{"formula": "RbAuCdS2", "sg": "Pcca, orthorhombic", "xc": "HSE06", "calculated min. direct gap [eV]": 3.359}
{"formula": "La3Ru2Cu4(010) surface", "sg": "C2/m, monoclinic", "case": "4.2 Å thick", "xc": "HSE06", "work function φ [eV]": 3.09}